Calculated properties

When ordered In₀.₅Al₀.₂₅Ga₀.₂₅Se (space group #1) is calculated with r2SCAN, the ΔH_f is -0.66 eV atom⁻¹.
We ran r2SCAN on ordered Hf₀.₂₅Zr₀.₇₅GaSb (space group #107) and found that its ρ_calc is 7.767 g/cc, its mean nearest-neighbor separation is 2.852 angstrom, its unit cell dimension a is 5.563 angstrom, its cell length c is 16.83 angstrom and its mean nearest-neighbour (NN) distance of zirconium for a coordination number of 9 is 2.963 angstrom.
When Al2 C1 S1 (space group #115) (at 1.5 GPa) is calculated with PET-OMat-S (machine-learned potential), the V/N is 15.3 Å^3/atom.
We ran LDA on CaMg5As4 (space group P-3m1) (remark: doubtful) and found that its static ε_r is 18.9.
We ran PBEsol on Lu2 Nb1 O8 P1 (space group #111) and found that its V/N is 11.0 Å^3/atom.
When Cu1 Mg1 Zr4 (space group #123) is calculated with LDA, the ΔH_f is -0.07 eV atom⁻¹.
We ran r2SCAN on Al3 Fe1 Mn2 (space group #123) (+2.25% shear strain between [001] and [110]) and found that its lowest zone-centre optic mode frequency (negative when imaginary) is 149.2 cm^-1.
We ran HSE06 on Ga1 N2 Y1 (space group #10) (remark: doubtful) and found that its directionally averaged hole effective mass (harmonic mean) is 0.467 m_e.